DFT results

Crystal, Symmetry, Case, Theory, Remark, Surface energy [J/m2]
Ti2TaSiC4, "P3m1, No. 156", "(11-20) surface, 4.9 Å thick film", GGA-PBEsol, -, 2.08
SnCdGe2O6, "C2/c, No. 15", "(001) surface, 7.9 Å thick film", HSE, doubtful: it includes the strain energy of another functional's geometry, 0.83
SnInSr2, "Fm-3m, No. 225", "(110) surface, 8.5 Å thick film", vdW-DF-cx, doubtful: it includes the strain energy of another functional's geometry, 0.66
lanthanum lutetium oxide (LaLuO3), "P3m1, No. 156", "(11-20) surface, 7.5 Å thick film", GGA-PBEsol, -, 1.12
Tl2FrCl3, "I4/mmm, No. 139", "(100) surface, 4.7 Å thick film", N12-SX, doubtful: it includes the strain energy of another functional's geometry, 0.10
BaHOBr, "Pnma, No. 62", "(010) surface, 6.5 Å thick film", PBEsol+D3, doubtful: it includes the strain energy of another functional's geometry, 0.53
GeSiC, "Cm, No. 8", "(010) surface, 9.9 Å thick film", SevenNet-l3i5 (machine-learned potential), -, 0.77
half-Heusler IrZrAs, -, "(110) surface, 12.9 Å thick film", HSE12s, doubtful: it includes the strain energy of another functional's geometry, 1.88
Na5BrI4, "I4/mmm, No. 139", "(001) surface, 15.8 Å thick film", PET-MAD-S 1.6 (machine-learned potential), -, 0.14
ruthenium dinitride (RuN2), "Pnnm, No. 58", "(001) surface, 6.7 Å thick film", LDA, doubtful: it includes the strain energy of another functional's geometry, 1.97
PdLaAs, "P63/mmc, No. 194", "(11-20) surface, 4.4 Å thick film", r²SCAN, -, 1.15
CoPt2Cu4, Immm, "(010) surface, 5.4 Å film", EAM (force field), -, 2.17
PdLa2Ca, "Pnma, No. 62", "(001) surface, 9.6 Å thick film", vdW-DF3-opt1, doubtful: it includes the strain energy of another functional's geometry, 0.90
Pd2Pt5Fe5, "C2/m, No. 12", "(100) surface, 12.1 Å thick film", MS1, doubtful: it includes the strain energy of another functional's geometry, 2.24
Al4Pd3Mn, "P4/mmm, No. 123", "(110) surface, 8.4 Å thick film", HSE, doubtful: it includes the strain energy of another functional's geometry, 1.16
GdKS2, "R-3m, No. 166", "(11-20) surface, 4.0 Å thick film", PBEsol+SOC, -, 0.59
Y3CuZn2, P4/mmm, "(101) surface, 13.2 Å film", HISS, doubtful: it includes the strain energy of another functional's geometry, 1.43
AgSn5Sb4, I4/mmm, "(100) surface, 6.0 Å film", HISS, doubtful: it includes the strain energy of another functional's geometry, 0.19
AlTi4SiC2, "P-6m2, No. 187", "(11-20) surface, 4.5 Å thick film", HSE12, doubtful: it includes the strain energy of another functional's geometry, 2.69
BaPtTeO6, P312, "(11-20) surface, 10.5 Å film", r²SCAN, "doubtful: the cells may differ in a second way, such as a distortion that only some of them made, so their differences needn't come from the stated change", 1.40
CoMn5, "P-62m, No. 189", "(10-10) surface, 3.7 Å thick film", GGA-PBEsol, doubtful, 3.49
VCdO3, "Pnma, No. 62", "(100) surface, 14.3 Å thick film", HSE, -, 0.65
Sc5S2, "C2/c, No. 15", "(001) surface, 9.3 Å thick film", GGA-PBEsol, -, 1.37
Fe5C2, "C2/c, No. 15", "(001) surface, 4.9 Å thick film", r²SCAN, doubtful, 2.35